HISS gives AgInSn [P42/mmc] a calculated bandgap energy of 0.00 eV.

r2SCAN predicts that Ni2HfSi2 [I4/mmm, No. 139] (same cell size and shape as TiNi2Si2) has a lowest zone-center optical phonon frequency (negative if imaginary) of 149.7 cm^-1.

PET-OMAD-S (machine-learned potential) gives Mg4GeSe4S [Cm] a transverse sound velocity v_t of the polycrystalline aggregate of 3.107 km s⁻¹ and a Debye temperature from elastic constants of 377.8 K.

mBEEF gives TiNa2F6 [P-31m, No. 162] a calculated bandgap energy of 5.51 eV.